DFT results

[DFT (r2SCAN)] ZnAl2SiN4 in Pc: computed smallest direct gap = 4.16 eV
[DFT (r2SCAN)] Cr3Si-type Mo3Os: density = 12.94 g/cm^3, energy above the convex hull of competing phases = 22 meV/atom, atomisation energy per atom = 6.21 eV atom⁻¹, total DOS at the Fermi energy = 0.91 per eV per atom; vs experimental value: density 13.1 g/cm³ (approximate)
[hybrid DFT (HSE06)] ordered CdTe0.5Se0.5 in Pmc21: formation energy from the elements = -0.66 eV atom⁻¹
[DFT (PBEsol)] intermetallic LaNi2Ir3(10-12) in P6/mmm, spin-unpolarized: surface energy = 2.50 J/m2
[r²SCAN+rVV10] BaHf2SnSe2S4 in Pmn21: magnetic moment = 0.00 Bohr magnetons per atom
[r²SCAN+rVV10] KCu3Ge4Si3S12 in P-43n, neutral Ge vacancy defect: total magnetic moment difference (cell with one vacancy minus perfect cell) = 1.95 Bohr magnetons
[RPBE] intermetallic YHf2Au7(001) in P4/nmm (remark: on (001), next to Au): RPBE energy barrier for dissociative chemisorption of H2O(g) = 1.80 eV, DFT-RPBE H2O dissociation barrier relative to the adsorbed molecule = 1.92 eV, H2O dissociation TS energy (RPBE) = 1.80 eV, E_ads(dissociated H2O, adjacent fragments, RPBE) = 1.50 eV
[r²SCANh] LiBa24N8F23 in Cm: formation energy from the elements = -2.77 eV atom⁻¹
[DFT (r2SCAN)] Hf24ZrSi7O64 in P-42m: magnetic moment = 0.00 Bohr magnetons per atom
[DFT (r2SCAN)] LiYH4 (lithium yttrium hydride) in P21/m: magnetic moment = 0.00 Bohr magnetons per atom
[r²SCAN+rVV10] PbGe2O6(10-11) in P-31m: E_vac − E_VBM (semilocal DFT) = 8.24 eV, E_vac − E_CBM (semilocal DFT) = 7.54 eV
[r²SCANh] Ba7AgNb16O48 (barium silver niobium oxide) in Pm: formation energy from the elements = -3.02 eV atom⁻¹
[r²SCAN+rVV10] Ag4Mg14InSbTe20 in I-4: bulk elastic modulus = 39 GPa
[DFT (r2SCAN)] Y-211 (Y-211): density = 6.19 g/cm^3, energy above the convex hull of competing phases = -7 meV/atom, atomisation energy per atom = 6.14 eV atom⁻¹; vs experimental value: density 6.197 g/cm³ (orthorhombic)
[DFT (r2SCAN)] Sr5Ru8O24(O2)2 in P-1: magnetic moment = 0.00 Bohr magnetons per atom
[DFT (r2SCAN)] La3BC2O in Cmcm: computed bandgap energy = 0.00 eV
[DFT (r2SCAN)] Cs4PbMg3I12 (cesium lead magnesium iodide) in R-3m: formation energy from the elements = -1.39 eV atom⁻¹
[DFT (r2SCAN)] CaCu3AlSi in P2/m: formation energy from the elements = -0.31 eV atom⁻¹
[r²SCAN+rVV10] TlAuS2 (thallium gold sulfide) in P42/m, (211) surface plane (remark: a learned potential puts a cut that couldn't be used 0.07 J/m² lower): E_vac − E_VBM (semilocal DFT) = 6.38 eV, E_vac − E_CBM (semilocal DFT) = 4.63 eV
[DD-RSH-CAM with spin-orbit coupling] B2AsP in I-42d: computed bandgap energy = 1.80 eV
[hybrid DFT (HSE06)] Rb2InIrTe2S2 in R-3m: computed bandgap energy = 0.75 eV
[DFT (r2SCAN)] intermetallic Fe5Pt4Au(001) in P4/nmm: work function φ = 4.60 eV
[DFT (r2SCAN)] cadmium pyrotantalate (Cd2Ta2O7) in Fd-3m: density = 8.27 g/cm^3, energy above the convex hull of competing phases = -27 meV/atom, atomisation energy per atom = 5.92 eV atom⁻¹
[DFT (r2SCAN)] Ni4GeB(100) in Pnma, spin-unpolarized: work function φ = 4.60 eV
[DFT (r2SCAN)] Ru9Zn7Sb8 in Fm-3m: density = 9.22 g/cm^3, energy above the convex hull of competing phases = -13 meV/atom, atomisation energy per atom = 3.86 eV atom⁻¹, total DOS at the Fermi energy = 0.38 per eV per atom
[DFT (r2SCAN)] löllingite (iron diarsenide): density = 7.60 g/cm^3, energy above the convex hull of competing phases = -42 meV/atom, atomisation energy per atom = 3.60 eV atom⁻¹; vs experimental value: density 7.4 g/cm³ (loellingite)
[DFT (r2SCAN)] Li6TaSb17O48 in C2/m, (11-1) surface: surface energy = 0.83 J/m2
[DFT (r2SCAN)] Lu6Hf3N10 (lutetium hafnium nitride) in Cmc21: magnetic moment = 0.00 Bohr magnetons per atom
[DFT (r2SCAN)] Al7BN8 in Cm: formation energy from the elements = -1.46 eV atom⁻¹
[r²SCAN+rVV10] MgSi4C4O in P-3m1: shear modulus = 177 GPa, Young's modulus = 413 GPa
[DFT (r2SCAN)] protonated trititanate (Ti3O5(OH)2) in Cm, (401) surface plane (remark: perhaps lowered by a distortion): surface energy = 0.61 J/m2
[DFT (r2SCAN)] La2IrO6 (lanthanum iridium oxide) in P212121: bulk elastic modulus = 115 GPa